Simulation summary

Task: estimate the GGA-PBEsol result for Zn$_{\mathrm{Mg}}$ in hexagonal LaMg$_{2}$Al$_{3}$ (P6/mmm) (substituted fraction x = 1/12).
Answer: average DOS within approximately ±0.4 eV of the Fermi level 0.481 states/eV per atom

Task: estimate the WC result for the monoclinic GaAlSb$_{2}$ (010) surface (Cm) (film 8.2 angstroms in thickness).
Answer: work function Φ 4.4 eV

Q: What does LDA give for a neutral Nb interstitial in Nb3S4 (P63/m) (28-atom cell)?
A: The average DOS within approximately ±0.4 eV of the Fermi level is 0.444 states/eV per atom.

Task: estimate the PBEsol+D3 result for rhombohedral Ca$_{2}$SiCO$_{6}$ (R32).
Answer: Voigt–Reuss–Hill shear modulus 30.14 GPa, E$_{VRH}$ 80.25 GPa, highest Γ-point phonon frequency of the simulation cell 1394 cm⁻¹, ΔE$_{mix}$ vs. R$\bar{3}$c CaCO$_{3}$ and R$\bar{3}$c CaSiO$_{3}$ 28.72 meV atom⁻¹, Poisson's ratio ν$_{H}$ in the Hill approximation 0.331 and aggregate compressional wave velocity V$_{P}$ 6.508 km s⁻¹

Q: What does r2SCAN+D3(BJ) give for BeSnP2 (I-42d)?
A: The V/N is 20 Å³ per atom.

Q: What does PBE+D3 give for the (11$\bar{2}$0) facet of rhombohedral calcium nitride bromide (Ca$_{2}$NBr) (R$\bar{3}$m) (film 5.5 angstroms in thickness) (remark: doubtful: it includes the strain energy of another functional's geometry)?
A: The γ$_{surf}$ is 1.1 J/m2.

Task: estimate the GGA-PBE result for a two-dimensional (2D) nanosheet of WSSe (remark: doubtful).
Answer: ionization potential 5.8 eV

Task: estimate the revPBE+D3(BJ) result for the L12 Mg$_{3}$Sn (111) surface (film 7.7 angstroms in thickness).
Answer: work function Φ 4.0 eV